Simulation summary

formula; symmetry; method; calculated bandgap [eV]; measured
LuScO3; P6_3cm, no. 185; DD-RSH-CAM with spin-orbit coupling; 6.3; -
Hf2Ta4N3; P4_2/mnm, no. 136; r²SCAN; 0.0; -
Be3Ga8GeSi2B2As16; P-4, no. 81; G0W0 with spin-orbit coupling; 1.4; -
Lu2AgGa3; P3m1, no. 156; r²SCAN; 0.0; -
PbGe7O16; Cmmm, no. 65; HSE; 2.8; -
Mg8TeS7; F-43m, no. 216; DD-r2SCANH with spin-orbit coupling; 4.0; -
Si2H2Se3; P61; HSE; 3.8; -
Rb4Ge9; I4mm, no. 107; G0W0 with spin-orbit coupling; 1.9; -
MgIn2GeN4; I-42m, no. 121; HSE; 1.9; -
α-Ga2O3; R-3c, no. 167; G0W0 with spin-orbit coupling; 5.2; band gap = 5.1 eV (α, corundum)
Y2CTe; P6_3/mmc, no. 194; r2SCAN+rVV10; 0.0; -
Ti7SnO; P3m1, no. 156; r²SCAN; 0.0; -